When the reaction RuH(PF$_3$)* → RuH* + PF$_3$* on Ru/Si-terminated CsCl-type RuSi(110) is calculated with optB88-vdW//rev-vdW-DF2 (remark: the same calculation in rev-vdW-DF2 missed its lab check), the E$_{TS}$ − E$_{IS}$, with the adsorbed reactant as initial state is 1.08 eV.